At the DFT (PBEsol) level, the band of the Si-O stretch of OH bonded to Si (the lower in wavenumber of 2 such; one mode per cell) at the reacting site before the step O-H* + O-SiH3* → (O)2SiH2* + H2 (earlier: SiH3(NiPr2) binds at O-H and loses NiPr2 as HNiPr2) on amorphous SiO₂ surface model (OH coverage = 4.1 nm⁻²) (lateral cell size 1.5 nm²) (remark: one small patch, and a learned potential made the glass) shows a mean length of the stretching bonds of 1.642 Å.